DFT results

| crystal | space group | method | enthalpy of formation [eV/atom] |
|---|---|---|---|
| M'-lutetium orthotantalate | P2/c, monoclinic | r²SCAN | -3.52 |